DFT results

r²SCAN run on amorphous phase of InGaZnO4 (270 K/ps quench), O atom (bonded to 1 In and 2 Ga; 2.58 Å from the defect) at an O vacancy (charge 0; the missing O was bonded to 1 In, 2 Ga and 1 Zn; nearest metals Ga at 1.5 Å, Zn at 1.7 Å, Ga at 2.4 Å, In at 2.5 Å and In at 3.5 Å) (remark: not checked against measurements; a learned potential made the glass; with the core hole its sign may differ) finished: initial-state O 1s binding-energy shift (relative to its element's mean in the defect-free film) = 0.27 eV, initial-state O 1s binding-energy shift (relative to the same atom without the defect) = -0.01 eV
r²SCAN+rVV10 run on (101)-oriented alpha-cristobalite SiO2 with 4.9 Q3 Si-OH surface sites per nm², band of the O-H stretch of OH bonded to Si (3 modes per cell) at the reacting site before the step O-H* + HfCl4 → O-HfCl3* + HCl, lateral cell size 1.6 nm² finished: mean length of the stretching bonds = 0.964 Å, Cartesian force constant between the bond's two atoms (along the bond) = 48.9 eV/Å²